Calculated properties

We ran r²SCAN+rVV10 on the reaction TiCl4 → TiCl3* + Cl* (dissociative adsorption) on bare Ir(111) (1.02 nm² cell) and found that its Bader atomic charge Q(Ti) of the reacting atom in the transition-state structure is 1.82 e and its Bader atomic charge Q(Cl) of the reacting atom in the transition-state structure is -0.42 e.
When the etch step CF3I(g) → CF3 (on 1 O and 1 Ti) + I (on 1 Ti) (CF3I breaking its C-I bond) on bare (101)-oriented anatase TiO2 surface (periodic slab with a lateral area of 1.16 nm²) is calculated with r²SCAN+rVV10 (remark: charges from the smooth valence density), the atoms-in-molecules charge on the reacting titanium atom in the transition structure is 2.28 e, the atoms-in-molecules charge on the reacting oxygen atom in the transition structure is -1.02 e, the atoms-in-molecules charge on the reacting carbon atom in the transition structure is 2.22 e and the atoms-in-molecules charge on the reacting iodine atom in the transition structure is -0.33 e.